Simulation summary

crystal & theory & maximum local magnetic moment [Bohr magnetons] & saturation magnetization [T] & energetic preference for ferromagnetism over the lowest-lying alternative ordering [meV per magnetic atom] \\
\hline
beta-pyrochlore CsO$_{6}$W$_{2}$ & r2SCAN & 0.23 & 0.08 & 11 \\